First-principles data

Crystal & Space group & Case & Method & Remark & Highest optical phonon frequency at Γ [cm-1] \\
\hline
Sc2BiSe & R-3m & - & rev-vdW-DF2 & without LO-TO splitting & 228 \\
Pt5Au & P4/mmm & at 10 GPa & EAM (force field) & without LO-TO splitting & 167 \\
B₂PAs & I4̄2d, No. 122 & uniaxial [110] strain of -3% & DFT-PBEsol & without LO-TO splitting & 811 \\
Mo₃As & Pm3̄n, No. 223 & constrained to the Nb₃As lattice & DFT-HSE06 & doubtful; without LO-TO splitting & 198 \\